Simulation summary

r2SCAN gives the Ba-Au-Tl-Bi compound BaAuTl2Bi (I4mm, no. 107) a magnetic moment per atom of 0.00 μ_B/atom.

HSE06 predicts that hexagonal Na3Sb has a computed direct gap E_g^dir of 1.00 eV and a computed band gap with SOC of 0.81 eV. In experiments on it, the band gap is 1.1 eV (α) and the band gap is 1.1 eV (hexagonal, Na3As type, n-type).